DFT results

BEEF-vdW gives Ge1 O8 Pt2 Sn1 in Immm, #71 (remark: doubtful: the cell and its end members may not have kept one structure) a mixing energy relative to SnPtO4 and GePtO4 in the Cmmm structure of 12.98 meV/atom.